Calculated properties

Task: estimate the HSE06-D3(BJ)//r²SCAN+rVV10 result for the etch step (*O)Si(CH3)3 + HI(g) → (*O)SiI(CH3)2 + CH4(g) (HI replacing CH3) on silylated alpha-cristobalite SiO2 (101) surface, 2.4 O-SiMe3 and 2.4 OH per square nanometer (1.63 nm² supercell) (remark: r2SCAN+rVV10 missed its lab check on barriers).
Answer: E(TS) − E(adsorbed state) 1.34 eV, ETS relative to the separated reactants 1.11 eV, reverse reaction barrier with the products still adsorbed 2.42 eV and overall activation barrier including product desorption (maximum energy increase from any state to a subsequent one) 1.34 eV

Task: estimate the HSE06-D3(BJ)//r²SCAN+rVV10 result for the etch step (*Si)2(*SiBr)SiBr + HCl(g) → (*Si)2SiBrCl + *SiHBr (HCl breaking the Si-Si dimer bond) on Si(100)-(2×1), with one Br on each dimer atom (1.18 nm² cell) (remark: r2SCAN+rVV10 missed its lab check on barriers).
Answer: E_act (adsorbed reactants → TS) 2.17 eV, ETS (relative to separated reactants) 1.96 eV, backward activation energy Ea,b 1.56 eV and overall activation energy (maximum energy increase from any state to any subsequent state) 2.17 eV